Computed values

According to r²SCAN+D3(BJ)-ATM, TiPdIn (Cmcm) (on the lattice of HfPdIn) has a magnetization M of 0.24 μ_B/atom.